Calculations on Ir2Sn2SeS (space group Pc) ((2,2) superlattice) with r2SCAN meta-GGA yield a conduction-band effective mass of 1.75 m₀.
Calculations on Au2NiGa (space group I4/mmm) with GGA-PBEsol yield a C33 of 171.5 GPa, a C44 of 60.20 GPa, a highest Γ-point phonon frequency of the simulation cell of 192.2 1/cm, a Hill-averaged Poisson ratio of 0.431, a longitudinal sound velocity vl (polycrystalline) of 3.695 km/s and a transverse sound velocity vt of the polycrystalline aggregate of 1.287 km/s.